Simulation summary

* Pd at the Mo Σ3 (112) symmetric tilt GB with [1-10] tilt axis (bcc), solute on the most highly compressed Mo site, 0.73 nm² of boundary per solute atom: DFT (r2SCAN) (remark: this method missed its lab check) segregation energy from a substitutional site in bulk Mo (negative if bound) -0.07 eV